Simulation summary

| Formula | Symmetry | Theory | Remark | Result |
|---|---|---|---|---|
| Ca2Zn3S4Se | I-4m2 | PBEsol | without LO-TO splitting | highest zone-center phonon frequency 350 cm⁻¹ |
| YLuNb2O8 | C2 | r2SCAN | - | formation energy -3.45 eV per atom |
| RbK2LuBr6 | R3 | r2SCAN | without LO-TO splitting | highest zone-center phonon frequency 165 cm⁻¹ |
| Zr2AuAl3 intermetallic | R-3m | EAM (force field) | without LO-TO splitting | highest zone-center phonon frequency 365 cm⁻¹ |